Calculated properties

## α-cristobalite SiO2(101) with 4.9 Q³ silanols/nm², Cu atom (in C5H7CuO2; bonded to 2 O, and to O of the surface) of the adsorbed product of the step O-H* + Cu(acac)2 → O-Cu(acac)* + Hacac, coverage 0.61 per nm²
r²SCAN on r²SCAN+rVV10 geometries results
remark: the product may have lower forms
atoms-in-molecules (AIM) charge on Cu in the ground state: 1.17 e
ground-state spin moment on the copper atom: 0.63 μB

## monoclinic HfO2 (space group P2_1/c, monoclinic), Cu–Si complex (Cu_i–Si_Hf), charge +3, atom: Cu with 5 O at 1.82 to 2.35 Å, 1 Si at 2.55 Å and 1 Hf at 2.73 Å, part of the defect
DFT-r2SCAN results
QTAIM atomic charge of Cu in the ground state: 1.18 e

## Ni3Si (space group Pm-3m, cubic), Cu diffusion via vacancies, on Ni's site, paired with a vacancy of Ni
DFT-r2SCAN results
net Bader charge of the Cu atom in the transition state: 0.00 e
transition-state copper magnetic moment: 0 μB
saddle-point relaxation volume: -0.1 Å3
minimum Cu-Ni distance at the transition state: 2.41 Å
minimum Cu-Si distance at the transition state: 2.51 Å

## Cu2O (space group Pn-3m), Zn on Cu's site next to interstitial H, charge 0
DFT-r2SCAN results
atoms-in-molecules (AIM) charge of one copper atom 3.4 Å from the defect's center: 0.55 e
atoms-in-molecules (AIM) charge of one oxygen atom 3.4 Å from the defect's center: -1.10 e